## otherwise unpassivated Si(001)-(2×1), reaction SH* → S* + H* (decomposition of an adsorbed fragment; the group's H moves to a surface Si atom that is two bonds from its site, and its S atom bonds to a surface Si atom that is two bonds from its site) at the two atoms of one dimer (Si-SH and Si-H), 2.36 nm² cell
r2SCAN+rVV10 results
zero-point vibrational correction to E<sub>a</sub>, from the start of the path: -0.08 eV

## NH<sub>2</sub>/NH-terminated β-Si<sub>3</sub>N<sub>4</sub>(0001) (6.0 and 6.0 nm⁻², respectively), reaction N-SiH3* + N → N-SiH2* + NH (hydrogen abstraction by a radical; following N-H* + SiH3(NiPr2) → N-SiH3* + HNiPr2; the grafted Si is bonded to one NH of the surface), 1.50 nm² cell
r2SCAN+rVV10 results
zero-point vibrational energy (ZPVE) correction to the barrier from the adsorbed state: -0.12 eV
ZPE(TS) − ZPE(separated reactants): -0.11 eV
vibrational zero-point energy of the separated products relative to the separated reactants: -0.06 eV

## amorphous HfO<sub>2</sub> with 6.7×10¹⁴ OH/cm², reaction O-H* + SiMe3(NMe2) → O-SiMe3* + HNMe2 (first ligand exchange), 1.19 nm² cell
r2SCAN+rVV10 results
remark: one patch of a glass that a learned potential made; the saddle covers only part of the step
ZPE contribution to the surface reaction barrier E<sub>a</sub>, referenced to the adsorbed reactant: 0.03 eV
ZPE correction to the apparent activation barrier, measured from the separated reactants: 0.05 eV

## stepped 4H-SiC(0001) surface with bilayer steps, H-terminated except at the reaction site, reaction NH2* → NH* + H* (decomposition of an adsorbed fragment; the group's H moves to a surface C atom that is two bonds from its site) at two neighbouring atoms of a step's edge (C-NH2 and bare C), 2.62 nm² cell
r2SCAN+rVV10 results
remark: the reference surface relaxed to a lower form
zero-point energy correction to the activation energy: -0.17 eV
change in zero-point energy on reaction: -0.08 eV

## SiO<sub>2</sub>(101) (α-cristobalite) with a trimethylsilyl (TMS) coverage of 2.4 nm⁻², bound through O, and an OH coverage of 2.4 nm⁻², etch step (*O)Si(CH3)3 + HCl(g) + H2O(g) → (*O)SiCl(CH3)2 + CH4(g) + H2O(g) (HCl replacing CH3, with H2O as the proton's relay), 1.63 nm² cell
r2SCAN+rVV10 results
zero-point energy contribution to the activation energy from the adsorbed state: -0.07 eV
zero-point vibrational energy correction to the TS energy, with separated reactants as the zero of energy: 0.11 eV
zero-point contribution to E<sub>coads</sub> of both molecules before reaction: 0.18 eV
difference in zero-point vibrational energy between the separated products and the separated reactants: 0.07 eV

## fluorinated β-phase Ga<sub>2</sub>O<sub>3</sub>(010) with 11.6 F per square nanometre, ligand transfer F* + AlCl(CH3)2 → Cl* + AlF(CH3)2, which hands Cl to a top Ga atom (originally bonded to 3 F and 2 O; already with 1 Cl in place of as many F), 1.37 nm² cell
r2SCAN+rVV10 results
remark: the surface is metastable, as it has a lower form
zero-point energy contribution to the activation energy from the adsorbed state: -0.01 eV
zero-point vibrational energy correction to the TS energy, with separated reactants as the zero of energy: 0.06 eV
ZPVE correction to the adsorption energy before reaction: 0.07 eV

## amorphous InGaZnO<sub>4</sub> with 6.9×10¹⁴ OH/cm², reaction O-H* + O-Ta(NMe2)4* → (O)2Ta(NMe2)3* + HNMe2 (later ligand exchange; following O-H* + Ta(NMe2)5 → O-Ta(NMe2)4* + HNMe2; the grafted Ta is bonded to two O of the surface), 1.16 nm² cell
r2SCAN+rVV10 results
remark: one patch of a glass that a learned potential made
zero-point energy correction to the activation energy: -0.06 eV
zero-point vibrational contribution to the energy of reaction to the separated products: -0.02 eV

## clean α-Al<sub>2</sub>O<sub>3</sub>(0001), etch step CCl4(g) → CCl3 (near the surface, with no covalent bond to it) + Cl (on 1 Al), where the CCl3 is held as a cation (CCl4 breaking its C-Cl bond), 1.37 nm² cell
r2SCAN+rVV10 results
zero-point energy contribution to the activation energy from the adsorbed state: 0.00 eV
zero-point vibrational energy correction to the TS energy, with separated reactants as the zero of energy: 0.02 eV
ZPVE correction to the adsorption energy before reaction: 0.02 eV

## H-terminated In<sub>0.5</sub>Ga<sub>0.5</sub>P(001)-(2×2), reaction Al(CH3)3(g) + H* → Al(CH3)2* + CH4(g) (exchange with a surface group; the molecule's C atom bonds to the surface group's H atom, and the rest of the molecule stays on the surface) at a surface P atom, one H on each dimer, 1.28 nm² cell
r2SCAN+rVV10 results
remark: one random arrangement of the alloy
ZPE contribution to the surface reaction barrier E<sub>a</sub>, referenced to the adsorbed reactant: -0.07 eV
ZPE correction to the apparent activation barrier, measured from the separated reactants: -0.02 eV
change in zero-point energy on adsorption, before reaction: 0.05 eV
zero-point vibrational contribution to the energy of reaction, from isolated reactants to isolated products: 0.07 eV

## Ge-terminated Si(001)-(2×1), clean apart from the reaction site, with Ge as the top atomic layer, reaction SiH2CH3* → SiH2* + CH3* (decomposition of an adsorbed fragment; the group's CH3 moves to a surface Ge atom that is two bonds from its site, and its Si atom bonds to a surface Ge atom that is two bonds from its site) at the two atoms of one dimer (Ge-SiH2CH3 and Ge-H), 2.36 nm² cell
r2SCAN+rVV10 results
remark: a structure isn't fully relaxed
zero-point energy correction to the activation energy: -0.05 eV

## GaN (10-10) surface, otherwise clean, reaction SiH3* + H* → SiH2* + H2(g) (elimination from an adsorbed fragment; the group's H leaves with the other site's H) at two bonded surface atoms (Ga-H and N-SiH3), 1.32 nm² cell
r2SCAN+rVV10 results
zero-point energy correction to the activation energy: -0.09 eV
zero-point vibrational contribution to the energy of reaction to the separated products: -0.19 eV

## NH<sub>2</sub>/H-terminated AlN(10-10), with one NH<sub>2</sub> per surface Al and one H per surface N, reaction N-AlEt2* + N2H4 → N-AlEt(NHNH2)* + C2H6 (co-reactant's ligand exchange; following N-H* + AlEt3 → N-AlEt2* + C2H6; the grafted Al is bonded to one N and one NH2 of the surface), 0.93 nm² cell
r2SCAN+rVV10 results
ZPE contribution to the surface reaction barrier E<sub>a</sub>, referenced to the adsorbed reactant: -0.12 eV
ZPE correction to the apparent activation barrier, measured from the separated reactants: -0.11 eV
change in zero-point energy on adsorption, before reaction: 0.00 eV
zero-point vibrational contribution to the energy of reaction, from isolated reactants to isolated products: 0.00 eV

## otherwise H-covered 2×1 Ge(001) under an in-plane strain of −3.0%, reaction Cl* + H* → HCl(g) (recombinative desorption; both atoms leave one Ge atom) with both atoms from the first of two neighbouring top atoms that aren't dimerised (GeH-Cl and GeH-H), 2.41 nm² cell
r2SCAN+rVV10 results
zero-point energy correction to the activation energy: -0.10 eV
zero-point vibrational contribution to the energy of reaction to the separated products: -0.06 eV

## clean AlAs(110) surface, reaction SiH4(g) → SiH3* + H* (dissociative adsorption; SiH3 goes to the As atom and H to the Al atom) at two bonded surface atoms (bare Al and bare As), 1.36 nm² cell
r2SCAN+rVV10 results
zero-point vibrational energy (ZPVE) correction to the barrier from the adsorbed state: -0.02 eV
ZPE(TS) − ZPE(separated reactants): 0.03 eV
ZPE contribution to the adsorption energy of the intact reactant: 0.05 eV
zero-point correction to the reaction energy (from the separated reactants to the product): 0.02 eV

## RuAl(110), terrace coverage 4.0 Br/nm², etch step *AlBr + *Br → AlBr2(g) (the Al is an adatom, and takes Br from the terrace), 1.00 nm² cell
r2SCAN+rVV10 results
remark: other bonds change too; r2SCAN+rVV10's magnetism here may be an artefact; the saddle may be that of another motion
ZPE correction to the activation energy: -0.01 eV

## monoclinic ZrO<sub>2</sub>(-111) ALD starting surface with 4.5 bridging hydroxyls (OH) per nm², reaction O-H* + SiMe3(NMe2) → O-SiMe3* + HNMe2 (first ligand exchange), 1.33 nm² cell
r2SCAN+rVV10 results
ZPE contribution to the surface reaction barrier E<sub>a</sub>, referenced to the adsorbed reactant: 0.04 eV
ZPE correction to the apparent activation barrier, measured from the separated reactants: 0.04 eV
change in zero-point energy on adsorption, before reaction: 0.00 eV
zero-point vibrational contribution to the energy of reaction, from isolated reactants to isolated products: 0.05 eV